With GGA-PBEsol, we obtain for Ti replacing Nb (TiNb) in CHfNbS (space group P-6m2) (1 in 8) a substitution energy E_sub of -0.89 eV.

Calculations on As replacing S (AsS) (next to 2 Mo and 1 W) in a sheet of ordered W0.5Mo0.5SSe (1 in 12) with HSE yield a substitution energy E_sub of 2.26 eV.

With r²SCAN, we obtain for Cd replacing Cu (CdCu) (next to 4 Au, 4 Cu and 4 Zn) in Au-Cu-Zn compound Au2Cu3Zn3 (space group Pmmm) (1 in 12) a substitution energy E_sub of 0.26 eV.

Calculations on Si substituting for Al in YPt4Ga2Al (space group R-3m) (1 in 4) with DFT-LDA (remark: doubtful: it includes the strain energy of another functional's geometry) yield a substitution energy E_sub of 0.67 eV.

Calculations on Hf replacing Nb (HfNb) in Nb-Rh-Ni compound NbRhNi4 (space group F-43m) (1 in 4) with mBEEF (remark: doubtful: it includes the strain energy of another functional's geometry) yield a substitution energy E_sub of -0.92 eV.

Calculations on Si replacing O (Si(O)) (site 1 of 2) in trirutile O6Ta2V (1 in 24) with GGA-PBEsol (remark: not the ground state) yield a substitution energy E_sub of 7.81 eV.

With rVV10, we obtain for Si replacing Ge (SiGe) in germanium disulphide (GeS2) (space group P42/nmc) (1 in 8) a substitution energy E_sub of -0.87 eV.

With r²SCAN, we obtain for Au replacing Zn (AuZn) (next to 8 Mg and 4 Zn) in ordered Mg0.625Zn0.375 (space group C2/m) (1 in 12) a substitution energy E_sub of -1.28 eV.

With r²SCAN, we obtain for Ta replacing Ti (TaTi) in magnesium titanium iridium boride (Mg2TiIr5B2) (space group P4/mbm) (1 in 4) (remark: doubtful) a substitution energy E_sub of 0.65 eV.

Calculations on Al replacing Ga (AlGa) in tantalum gallium nitride (Ta10Ga6N) (space group P-31m) (1 in 12) with GGA-PBEsol yield a substitution energy E_sub of 0.25 eV.

Calculations on In replacing Mg (InMg) in calcium magnesium phosphide (CaMgP) (space group I4/mmm) (1 in 10) with vdW-DF3-opt2 (remark: doubtful: it includes the strain energy of another functional's geometry) yield a substitution energy E_sub of 0.68 eV.

Calculations on Cd replacing Hg (CdHg) in magnesium mercury selenide (Mg2HgSe3) (space group Cc) (1 in 6) with TM (remark: doubtful: it includes the strain energy of another functional's geometry) yield a substitution energy E_sub of -0.83 eV.

Calculations on Bi replacing Sb (BiSb) (next to 6 Se) in Sb2Se2Te (space group R3m) (1 in 14) with r2SCAN+rVV10 yield a substitution energy E_sub of -0.44 eV.

Calculations on S replacing N (SN) in HfLaNO2 (space group I212121) (1 in 6) with r2SCAN+D3(BJ)-ATM (remark: doubtful: it includes the strain energy of another functional's geometry) yield a substitution energy E_sub of 1.67 eV.

Calculations on Pb replacing Co (PbCo) in Ta-Co compound Ta2Co (space group I4/mcm) (1 in 8) with r2SCAN+rVV10 yield a substitution energy E_sub of 2.68 eV.

With vdW-DF-cx, we obtain for P replacing In (PIn) in wurtzite indium mononitride (1 in 24) (remark: doubtful: it includes the strain energy of another functional's geometry) a substitution energy E_sub of -0.29 eV.